DFT results

1. PtAs2O2 (R-3m): vdW-DF-cx calculated band gap 0.00 eV